Relaxed structures from a DFT study of interstitial O near the interface of amorphous HfO2 on amorphous Al2O3

They can include metastable forms and reference structures, such as a clean host or a free molecule. Learned potentials proposed many of the starting structures, and made any amorphous part.

A periodic cell (Al52Hf40O159), relaxed in HSE06:
251
Lattice="11 0 0 0 11 0 0 0 23.3476" pbc="T T T"
Al 7.801 5.742 0.025
Al 3.325 7.17 0.025
O 0.771 4.541 0.162
Hf 0.07 6.573 0.25
Hf 1.206 9.528 0.347
Hf 4.71 2.285 0.428
O 2.42 0.194 0.531
O 9.67 3.092 0.523
O 3.775 5.462 0.522
O 7.173 7.288 0.606
Hf 8.182 1.835 0.785
Hf 4.541 9.992 0.984
O 10.091 8.259 1.142
Hf 8.103 8.965 1.06
O 1.764 7.625 1.155
O 4.439 7.822 1.342
O 8.612 10.991 1.468
O 7.464 4.999 1.617
O 1.002 1.96 1.701
O 6.344 9.826 1.792
Hf 5.347 5.802 1.871
O 4.414 1.136 1.999
O 5.059 3.744 1.956
O 10.189 5.657 2.026
Hf 0.08 3.797 2.163
O 0.883 9.885 2.347
O 7.07 1.757 2.603
O 3.43 9.932 2.636
Hf 2.362 0.73 2.759
O 1.635 4.426 3.077
Hf 2.901 7.994 3.065
Hf 10.661 8.365 3.151
O 8.458 9.034 3.151
O 3.895 6.266 3.321
Hf 8.436 5.271 3.353
Hf 7.407 10.892 3.359
O 9.55 3.498 3.544
O 6.588 6.462 3.512
Hf 5.306 2.627 3.665
O 1.175 7.218 3.694
O 3.498 1.823 4.139
O 9.426 6.975 4.187
O 7.093 3.958 4.337
O 8.979 0.567 4.479
O 1.28 0.855 4.454
O 4.527 4.226 4.612
Hf 2.623 5.148 4.627
Hf 7.471 7.936 4.73
O 6.371 9.747 4.712
O 3.245 8.527 4.939
O 10.769 9.168 4.982
Hf 8.396 2.508 5.052
O 6.466 1.554 5.151
Hf 10.778 0.113 5.488
O 1.915 3.509 5.587
Hf 5.726 5.558 5.636
O 7.76 6.034 5.735
O 5.785 7.589 5.882
O 1.33 6.053 6.045
Hf 4.655 9.277 6.018
O 4.184 0.258 6.09
Hf 2.636 1.623 6.104
O 10.064 5.091 6.137
Hf 10.526 7.183 6.087
O 10.288 2.08 6.187
O 8.579 8.605 6.223
O 3.818 5.878 6.45
O 1.412 0.02 6.837
O 8.114 3.17 6.91
O 4.349 2.805 7.003
Hf 0.641 4.125 7.022
Hf 5.656 1.232 7.192
O 0.915 8.206 7.312
O 9.899 10.624 7.404
O 7.733 0.82 7.52
O 6.281 4.997 7.511
Hf 8.43 5.108 7.482
Hf 2.55 6.957 7.647
Hf 7.927 9.833 7.582
O 5.888 10.115 7.678
O 1.598 2.421 7.84
O 3.704 8.69 7.826
O 9.583 6.927 7.857
Hf 9.431 1.802 8.085
O 10.068 3.812 8.422
O 1.52 5.325 8.395
Hf 0.632 9.934 8.365
Hf 4.891 4.018 8.62
O 3.865 0.782 8.674
O 5.996 2.343 8.937
O 4.135 5.875 9.303
O 10.983 0.804 9.373
O 8.38 9.239 9.375
Hf 4.273 9.918 9.414
O 8.372 5.479 9.532
Hf 2.205 1.637 9.617
O 3.195 3.489 9.688
O 2.115 10.331 9.739
O 2.248 7.296 9.912
Hf 9.412 7.337 9.863
O 10.995 8.66 9.904
O 8.889 2.19 10.004
O 5.783 8.448 10.002
Hf 2.213 5.218 10.278
O 5.822 10.933 10.429
Hf 9.579 4.074 10.527
O 0.774 3.821 10.559
O 5.615 3.97 10.797
Hf 5.545 1.881 10.883
Hf 4.533 7.131 10.856
O 10.48 6.058 11.024
Hf 7.223 9.597 11.065
O 3.633 8.943 11.22
Hf 10.152 0.871 11.296
O 3.673 1.462 11.263
Hf 1.522 8.89 11.341
O 8.352 7.867 11.494
O 1.252 1.46 11.583
O 8.195 0.284 11.732
O 3.202 5.957 12.001
O 6.125 6.485 12.025
O 10.164 2.719 12.138
O 8.237 4.447 12.054
Al 6.502 4.744 12.059
O 10.954 10.111 12.054
Al 0.866 3.193 12.215
Al 2.677 1.213 12.748
O 6.401 2.044 12.711
Al 10.716 6.288 12.77
O 1.095 7.451 12.819
Al 7.462 7.322 12.971
O 6.808 9.078 12.997
O 0.618 4.797 13.098
O 2.106 10.393 13.168
Al 8.042 1.281 13.322
O 2.269 2.977 13.304
O 9.739 0.668 13.639
O 9.043 6.359 13.588
Al 2.706 6.609 13.604
O 4.17 0.646 13.684
Al 0.294 10.626 13.799
O 6.566 4.583 13.852
Al 8.354 4.518 13.961
O 3.502 8.184 14.009
Al 5.568 1.52 14.217
O 8.583 2.774 14.256
Al 3.521 10.011 14.271
O 6.956 0.427 14.527
O 4.357 5.852 14.484
O 0.864 1.219 14.606
Al 1.5 4.097 14.627
O 6.723 7.309 14.747
Al 6.803 9.655 14.68
Al 10.185 2.085 14.806
Al 4.862 7.515 15.005
Al 5.367 4.588 15.122
O 1.947 5.841 15.066
O 10.84 9.614 15.19
O 10.797 3.782 15.292
O 5.127 9.476 15.306
O 5.199 2.792 15.401
O 8.242 9.13 15.59
O 8.439 5.186 15.78
O 3.004 10.822 15.795
Al 2.027 1.327 15.948
O 2.317 3.166 15.949
Al 8.236 7.243 15.854
O 9.632 1.176 16.232
O 10.033 7.02 16.244
Al 9.329 10.386 16.313
Al 10.286 5.132 16.428
Al 0.07 8.443 16.501
O 4.238 7.3 16.679
Al 2.428 6.291 16.773
O 5.85 4.891 16.856
Al 4.311 10.311 16.996
Al 5.516 2.39 17.174
O 1.616 7.869 17.183
O 5.273 0.715 17.316
O 7.279 2.84 17.29
Al 7.622 4.65 17.293
O 0.873 5.269 17.323
O 1.027 1.31 17.389
Al 8.529 1.633 17.502
O 7.359 7.139 17.452
O 10.356 9.694 17.612
O 8.006 10.96 17.557
Al 2.072 3.674 17.658
Al 5.601 7.579 17.789
O 2.397 1.671 17.875
O 9.618 4.414 17.95
O 3.232 5.111 17.879
O 5.511 9.305 17.991
O 2.941 10.114 18.233
O 4.584 3.113 18.508
Al 4.944 4.911 18.466
Al 2.123 8.662 18.694
Al 6.872 10.228 18.653
O 7.6 5.1 19.029
O 9.121 2.045 19.085
O 1.061 3.564 19.105
Al 0.05 5.088 19.117
O 5.309 6.551 19.154
Al 8.024 6.948 19.229
Al 10.747 10.422 19.2
Al 2.72 0.467 19.404
O 9.767 6.812 19.467
O 7.68 8.847 19.457
Al 8.785 3.811 19.571
O 0.664 8.978 19.637
O 0.942 0.561 19.797
O 1.131 6.264 19.95
O 3.071 7.933 19.954
O 6.716 0.395 20.062
Al 1.066 2.281 20.289
Al 4.031 3.208 20.345
O 5.38 4.465 20.333
O 9.469 10.795 20.343
O 2.806 1.987 20.352
Al 0.014 7.562 20.443
Al 8.263 1.267 20.489
O 10.156 4.277 20.6
O 3.832 10.621 20.579
O 7.796 3.004 20.814
Al 2.708 6.309 20.774
O 7.294 6.985 20.948
Al 5.752 6.105 20.993
O 3.008 4.537 21.108
Al 7.293 8.723 21.174
Al 4.026 8.866 21.166
Al 5.335 0.306 21.267
O 5.096 2.243 21.436
O 5.713 9.366 21.537
Al 6.396 3.511 21.652
O 4.351 6.988 21.717
O 0.49 2.459 21.956
O 0.076 8.079 22.147
Al 9.572 10.647 22.091
O 8.494 1.02 22.278
Al 10.369 3.905 22.378
O 6.447 5.125 22.422
O 1.964 6.361 22.419
O 8.427 9.322 22.4
O 9.459 5.568 22.764
O 3.153 8.983 22.795
Al 2.527 4.579 22.885
O 0.082 10.961 22.887
O 5.21 0.391 23.041
O 2.843 2.825 23.249
Al 1.365 1.596 23.315
O 6.638 2.748 23.307

A periodic cell (Al52Hf40O159, charge -1, net moment 1 μB), relaxed in HSE06:
251
Lattice="11 0 0 0 11 0 0 0 23.3476" pbc="T T T"
O 0.797 4.544 0.134
Hf 0.117 6.579 0.159
Hf 1.246 9.511 0.337
O 2.461 0.188 0.537
Hf 4.728 2.354 0.459
O 9.72 3.086 0.506
O 3.794 5.455 0.487
O 7.168 7.364 0.51
Hf 8.23 1.835 0.778
Hf 4.594 9.955 0.881
O 1.788 7.587 1.109
O 10.148 8.272 1.134
Hf 8.156 8.979 1.09
O 4.463 7.816 1.258
O 8.658 0.003 1.489
O 7.521 5.101 1.466
O 1.051 1.956 1.703
Hf 5.394 5.852 1.806
O 6.378 9.854 1.762
O 4.428 1.264 2.04
O 5.139 3.81 1.957
O 10.27 5.706 1.992
Hf 0.139 3.813 2.128
O 1.015 9.783 2.374
O 7.111 1.778 2.613
O 3.552 9.959 2.562
Hf 2.424 0.728 2.761
Hf 2.958 8.034 3
O 1.692 4.409 3.064
Hf 10.746 8.245 3.134
Hf 8.46 5.293 3.209
O 8.489 9.034 3.159
O 3.961 6.318 3.303
O 6.661 6.499 3.45
Hf 7.44 10.907 3.352
O 9.584 3.527 3.479
Hf 5.316 2.665 3.669
O 1.296 7.137 3.689
O 3.525 1.828 4.18
O 9.449 6.946 4.183
O 7.151 4.021 4.292
O 1.292 0.859 4.43
O 8.993 0.593 4.484
O 4.532 4.264 4.613
Hf 2.616 5.231 4.603
Hf 7.494 7.951 4.726
O 6.408 9.795 4.727
O 3.272 8.65 4.86
O 10.818 9.141 4.932
Hf 8.431 2.557 5.024
O 6.473 1.639 5.174
Hf 10.803 0.102 5.464
O 1.936 3.569 5.595
Hf 5.723 5.598 5.637
O 7.737 6.12 5.808
O 5.765 7.631 5.821
Hf 4.654 9.323 6.016
Hf 2.637 1.674 6.119
O 1.322 6.09 6.065
Hf 10.509 7.21 6.117
O 4.18 0.302 6.17
O 10.316 2.099 6.164
O 10.063 5.12 6.163
O 8.618 8.649 6.206
O 3.813 5.952 6.431
O 1.419 0.045 6.825
O 8.142 3.199 6.891
O 4.339 2.828 7.029
Hf 0.65 4.154 7.029
Hf 5.686 1.286 7.203
O 0.913 8.238 7.325
O 9.921 10.653 7.405
O 7.757 0.848 7.521
O 6.262 5.005 7.497
Hf 8.42 5.133 7.488
Hf 7.94 9.864 7.577
Hf 2.544 6.984 7.671
O 5.903 10.157 7.694
O 3.695 8.732 7.813
O 1.602 2.445 7.869
O 9.57 6.96 7.874
Hf 9.463 1.824 8.075
O 10.084 3.829 8.44
O 1.51 5.351 8.415
Hf 0.648 9.975 8.376
Hf 4.893 4.049 8.642
O 3.901 0.869 8.835
O 6.027 2.387 8.941
O 4.127 5.914 9.308
O 0.016 0.84 9.397
O 8.371 9.267 9.372
Hf 4.266 9.951 9.43
O 8.359 5.499 9.528
Hf 2.172 1.699 9.706
O 3.199 3.521 9.696
O 2.115 10.375 9.748
O 2.251 7.326 9.923
Hf 9.412 7.349 9.878
O 10.99 8.682 9.896
O 8.895 2.182 9.985
O 5.76 8.476 10.015
Hf 2.207 5.236 10.299
Hf 9.556 4.074 10.535
O 5.791 10.952 10.498
O 0.829 3.798 10.627
O 5.561 3.997 10.784
Hf 5.461 1.904 10.876
Hf 4.495 7.174 10.881
O 10.476 6.045 11.029
Hf 7.22 9.625 11.074
O 3.611 8.992 11.226
Hf 10.151 0.894 11.324
O 3.607 1.571 11.408
Hf 1.495 8.914 11.354
O 8.337 7.882 11.484
O 1.213 1.481 11.706
O 8.201 0.3 11.764
O 8.161 4.415 12.014
Al 6.444 4.759 12.049
O 3.167 5.961 12.021
O 6.095 6.505 12.013
O 10.121 2.768 12.106
O 10.927 10.1 12.064
Al 0.82 3.224 12.326
O 6.346 2.046 12.69
Al 10.693 6.288 12.794
O 1.062 7.475 12.787
Al 2.636 1.233 12.899
Al 7.444 7.324 12.959
O 6.809 9.093 12.993
O 0.561 4.803 13.177
O 2.069 10.414 13.195
Al 8.05 1.33 13.322
O 8.981 6.31 13.517
O 9.828 0.744 13.592
O 2.118 2.922 13.562
Al 2.687 6.639 13.649
O 4.11 0.634 13.817
O 6.488 4.589 13.833
Al 0.28 10.596 13.831
Al 8.278 4.52 13.94
O 3.577 8.179 13.93
Al 5.534 1.532 14.22
O 8.613 2.802 14.231
Al 3.504 9.955 14.266
O 6.954 0.483 14.507
O 4.271 5.872 14.52
O 6.732 7.272 14.713
Al 6.825 9.722 14.659
Al 1.496 4.199 14.789
Al 10.186 2.044 14.904
O 0.793 1.027 14.998
Al 4.892 7.527 15.021
Al 5.303 4.627 15.135
O 1.761 6.028 15.057
O 10.89 9.496 15.178
O 5.171 9.505 15.286
O 5.141 2.843 15.353
O 10.867 3.682 15.422
O 8.242 9.163 15.547
O 8.346 5.067 15.765
Al 8.209 7.285 15.821
O 2.854 10.338 15.847
O 9.966 6.876 15.954
O 9.368 1.121 16.152
O 2.52 4.1 16.326
Al 0.122 8.142 16.324
Al 10.158 5.059 16.418
Al 9.428 10.278 16.431
Al 1.535 0.349 16.464
O 4.497 7.361 16.71
O 5.791 4.88 16.899
Al 2.191 5.952 16.902
Al 4.334 10.22 16.962
Al 5.372 2.432 17.106
O 1.67 7.771 17.121
O 5.088 0.77 17.18
Al 7.58 4.567 17.319
O 7.13 2.766 17.375
O 0.548 5.506 17.428
Al 8.401 1.549 17.517
O 7.469 7.177 17.459
O 0.106 10.772 17.462
O 2.302 1.443 17.61
O 10.037 8.953 17.552
O 8.097 10.832 17.716
Al 2.441 3.175 17.808
Al 5.767 7.689 17.809
O 9.483 4.261 17.894
O 5.589 9.403 18.046
O 2.95 10.045 18.237
O 4.266 3.266 18.334
Al 4.875 5.123 18.478
O 3.163 5.623 18.499
Al 2.112 8.574 18.62
Al 6.974 10.139 18.818
O 1.117 3.513 18.967
O 9.085 1.982 19.067
Al 0.049 5.035 19.077
O 7.597 5.061 19.064
O 5.594 6.68 19.219
Al 10.821 10.469 19.187
Al 2.732 0.452 19.303
Al 7.964 6.874 19.297
Al 8.784 3.748 19.539
O 9.683 6.765 19.541
O 7.602 8.718 19.636
O 0.642 8.957 19.556
O 0.991 0.588 19.846
O 3.039 7.939 19.948
O 1.013 6.219 19.999
O 6.743 0.37 20.129
O 2.849 2.024 20.137
O 5.361 4.476 20.207
Al 1.091 2.313 20.263
Al 4.029 3.257 20.314
O 9.507 10.75 20.33
Al 10.964 7.57 20.404
Al 8.304 1.234 20.507
O 10.209 4.143 20.537
Al 2.697 6.201 20.473
O 3.855 10.633 20.545
O 7.818 2.978 20.822
Al 5.758 6.082 20.999
O 2.992 4.49 21.092
Al 4.012 8.853 21.128
O 7.373 6.874 21.201
Al 5.321 0.324 21.274
O 5.091 2.264 21.368
Al 7.256 8.63 21.362
Al 6.409 3.46 21.636
O 4.4 7 21.678
O 5.686 9.367 21.66
O 0.563 2.458 21.947
O 0.077 8.124 22.114
Al 9.637 10.615 22.077
O 8.584 1.011 22.282
Al 10.402 3.887 22.349
O 1.995 6.347 22.321
O 6.346 5.047 22.414
O 8.46 9.341 22.439
O 9.493 5.552 22.69
Al 2.539 4.6 22.838
O 3.139 8.979 22.755
O 0.126 10.966 22.903
O 5.187 0.46 23.04
Al 7.779 5.854 23.134
O 2.868 2.832 23.23
Al 1.405 1.583 23.315
O 6.671 2.696 23.28
Al 3.34 7.142 23.265

A periodic cell (Al52Hf40O159, charge -2), relaxed in HSE06:
251
Lattice="11 0 0 0 11 0 0 0 23.3476" pbc="T T T"
O 0.784 4.549 0.133
Hf 0.103 6.587 0.129
Hf 1.23 9.511 0.345
O 2.45 0.19 0.544
Hf 4.722 2.383 0.468
O 9.716 3.089 0.515
O 3.773 5.457 0.477
O 7.154 7.372 0.525
Hf 8.225 1.838 0.786
Hf 4.597 9.941 0.846
O 1.775 7.572 1.098
O 10.157 8.289 1.124
Hf 8.153 8.986 1.102
O 4.45 7.814 1.237
O 8.655 0.007 1.505
O 7.525 5.109 1.46
O 1.052 1.962 1.714
Hf 5.388 5.866 1.794
O 6.372 9.861 1.752
O 5.141 3.832 1.962
O 10.281 5.736 2
O 4.414 1.31 2.054
Hf 0.139 3.827 2.125
O 1.043 9.74 2.39
O 3.575 9.969 2.538
O 7.103 1.78 2.617
Hf 2.434 0.732 2.766
Hf 2.955 8.05 2.984
O 1.693 4.405 3.065
Hf 10.753 8.19 3.125
Hf 8.446 5.29 3.207
O 8.478 9.025 3.161
O 3.957 6.33 3.291
O 6.655 6.498 3.446
Hf 7.431 10.909 3.358
O 9.58 3.531 3.473
Hf 5.309 2.673 3.675
O 1.317 7.111 3.691
O 3.52 1.832 4.193
O 9.439 6.934 4.187
O 7.149 4.019 4.292
O 1.29 0.847 4.426
O 8.989 0.583 4.485
O 4.526 4.275 4.613
Hf 2.607 5.248 4.602
Hf 7.486 7.947 4.727
O 6.401 9.79 4.724
O 3.268 8.672 4.838
O 10.816 9.118 4.914
Hf 8.431 2.551 5.025
O 6.471 1.633 5.169
Hf 10.806 0.08 5.462
O 1.935 3.574 5.595
Hf 5.713 5.599 5.648
O 7.727 6.121 5.816
O 5.755 7.63 5.817
Hf 4.644 9.323 6.016
Hf 2.634 1.674 6.13
O 1.308 6.09 6.07
Hf 10.493 7.208 6.131
O 4.176 0.3 6.164
O 10.31 2.086 6.153
O 10.053 5.115 6.165
O 8.617 8.643 6.204
O 3.802 5.963 6.428
O 1.413 0.034 6.822
O 8.136 3.192 6.887
O 4.338 2.826 7.028
Hf 0.645 4.149 7.029
Hf 5.678 1.279 7.214
O 0.902 8.237 7.324
O 9.918 10.643 7.402
O 7.752 0.84 7.527
O 6.256 5.004 7.502
Hf 8.416 5.126 7.496
Hf 7.938 9.854 7.581
Hf 2.526 6.984 7.683
O 5.9 10.147 7.681
O 3.685 8.729 7.805
O 1.593 2.438 7.864
O 9.566 6.952 7.886
Hf 9.465 1.81 8.074
O 10.076 3.818 8.434
O 1.522 5.327 8.411
Hf 0.645 9.971 8.391
Hf 4.891 4.047 8.656
O 3.894 0.857 8.813
O 6.028 2.386 8.941
O 4.129 5.914 9.319
O 0.021 0.828 9.394
O 8.367 9.236 9.364
Hf 4.262 9.938 9.431
O 8.354 5.494 9.532
Hf 2.168 1.699 9.712
O 3.2 3.515 9.688
O 2.119 10.363 9.749
O 2.217 7.311 9.9
Hf 9.408 7.332 9.906
O 10.982 8.674 9.895
O 8.902 2.155 9.978
O 5.764 8.462 9.99
Hf 2.202 5.236 10.307
Hf 9.55 4.048 10.543
O 5.789 10.946 10.475
O 0.857 3.763 10.615
O 5.542 4 10.784
Hf 5.462 1.898 10.876
Hf 4.537 7.154 10.897
O 10.493 6.011 11.02
Hf 7.212 9.609 11.072
O 3.617 8.958 11.21
Hf 10.152 0.872 11.336
O 3.609 1.55 11.394
Hf 1.496 8.887 11.362
O 8.369 7.9 11.528
O 1.222 1.455 11.703
O 8.193 0.285 11.751
O 8.138 4.316 11.969
Al 6.454 4.742 12.049
O 3.184 5.963 12.017
O 6.131 6.497 12.021
O 10.148 2.749 12.095
O 10.94 10.08 12.054
Al 0.842 3.203 12.321
O 6.323 2.048 12.679
Al 10.687 6.25 12.807
O 1.061 7.447 12.776
Al 2.638 1.208 12.895
O 6.736 9.099 12.944
Al 7.47 7.316 13.032
O 0.594 4.78 13.166
O 2.081 10.39 13.184
Al 8.037 1.277 13.325
O 8.964 6.195 13.428
O 9.832 0.699 13.578
O 2.144 2.901 13.552
Al 2.718 6.631 13.654
O 4.095 0.632 13.824
O 6.504 4.59 13.834
Al 0.293 10.564 13.834
O 3.59 8.175 13.939
Al 8.29 4.478 13.959
Al 5.519 1.534 14.209
O 8.623 2.746 14.173
Al 3.493 9.95 14.295
O 6.904 0.464 14.474
O 4.316 5.876 14.511
Al 6.777 9.684 14.627
Al 1.518 4.174 14.784
O 6.768 7.434 14.761
Al 10.18 2.01 14.892
O 0.788 1.008 14.987
O 1.803 6.001 15.046
Al 4.928 7.533 15.03
Al 5.329 4.623 15.141
O 10.983 9.451 15.168
O 5.133 9.534 15.314
O 5.157 2.836 15.366
O 10.902 3.628 15.407
O 8.264 9.373 15.467
O 9.998 6.751 15.75
O 8.396 4.815 15.774
O 2.836 10.359 15.867
O 9.36 1.129 16.163
Al 8.502 7.737 16.194
O 2.542 4.089 16.331
Al 0.099 8.058 16.291
Al 10.146 5.003 16.371
Al 1.488 0.343 16.486
Al 9.523 10.273 16.505
O 4.48 7.341 16.712
O 5.793 4.869 16.908
Al 2.196 5.949 16.893
Al 4.318 10.232 16.97
Al 5.377 2.43 17.124
O 1.658 7.753 17.112
O 5.07 0.775 17.251
Al 7.583 4.546 17.31
O 9.731 8.641 17.271
O 7.125 2.744 17.427
O 0.545 5.496 17.388
Al 8.411 1.538 17.537
O 7.437 7.18 17.505
O 0.082 10.791 17.469
O 2.304 1.435 17.623
Al 2.442 3.163 17.806
Al 5.739 7.687 17.813
O 8.144 10.825 17.797
O 9.532 4.286 17.953
O 5.587 9.402 18.049
O 4.263 3.275 18.349
O 2.939 10.034 18.253
Al 4.879 5.122 18.484
O 3.163 5.633 18.518
Al 2.058 8.582 18.602
Al 6.967 10.139 18.84
O 1.126 3.511 18.969
Al 0.025 5.013 19.035
O 9.089 1.994 19.089
O 7.578 5.049 19.057
O 5.581 6.685 19.238
Al 10.818 10.532 19.182
Al 2.739 0.46 19.293
Al 7.92 6.871 19.322
O 0.535 8.95 19.461
Al 8.783 3.758 19.555
O 9.62 6.743 19.601
O 7.557 8.718 19.687
O 1.009 0.586 19.882
O 0.974 6.223 19.958
O 2.97 7.959 19.959
O 2.854 2.024 20.148
O 6.735 0.369 20.162
O 5.358 4.48 20.224
Al 1.096 2.321 20.275
Al 4.024 3.264 20.313
O 9.51 10.769 20.347
Al 2.657 6.195 20.424
Al 10.921 7.574 20.373
Al 8.3 1.241 20.519
O 3.86 10.635 20.546
O 10.219 4.129 20.555
O 7.817 2.989 20.845
Al 5.721 6.084 21.019
O 2.975 4.495 21.081
Al 3.981 8.858 21.126
O 7.338 6.866 21.247
Al 5.308 0.342 21.289
O 5.083 2.276 21.378
Al 7.22 8.629 21.404
Al 6.4 3.469 21.645
O 4.373 7.019 21.675
O 5.651 9.368 21.73
O 0.563 2.453 21.961
O 0.064 8.134 22.088
Al 9.628 10.613 22.085
O 8.574 1.011 22.298
O 1.966 6.343 22.299
Al 10.394 3.882 22.351
O 6.303 5.049 22.445
O 8.445 9.345 22.452
O 9.474 5.552 22.695
Al 2.522 4.604 22.825
O 3.103 8.982 22.75
O 0.108 10.966 22.927
O 5.171 0.485 23.053
Al 7.758 5.87 23.119
O 2.859 2.841 23.231
Al 1.403 1.587 23.326
O 6.669 2.702 23.289
Al 3.31 7.139 23.251
